Simulation summary

With HSE06 on r2SCAN geometries, we obtain for a Ga atom (bonded to 4 O at 1.82 to 1.94 Å) in a-In–Ga–Zn–O with cation ratio In:Ga:Zn = 2:1:1 (defect-free, quenched sample 2) (remark: such values missed their lab check; a learned potential made the glass) a ⁷¹Ga NMR quadrupolar coupling parameter C_Q of 19.0 MHz. With ωB97M-V/SMD//B3LYP-D4, we obtain for the oxidation of the Si–Si bond in the silicon cluster model Si(SiH3)2(OH)–SiH3 by aqueous peracetic acid (3 further explicit waters, etchant at 1 mol/L, multistep oxidation) (remark: this method missed its lab check) an activation free energy at 25 °C (largest rise from the reactants or any earlier minimum) of 87.3 kJ mol⁻¹, a lg(k/s⁻¹) per bond from Eyring theory at 25 °C and c(etchant) = 1 mol/L of -2.5 and a log k2 (Eyring, per bond, k2 in M⁻¹ s⁻¹, 25 °C, infinite dilution) of -2.5.